When AuK₂RbO (space group P4/mmm, no. 123) is calculated with PW91, the bulk modulus K is 18 GPa.
We ran PET-OMAD-S+D3(BJ) (machine-learned potential) on Sn$_{2}$GeSe$_{6}$ (space group P$\bar{3}$1m, no. 162) and found that its bulk modulus K is 46 GPa.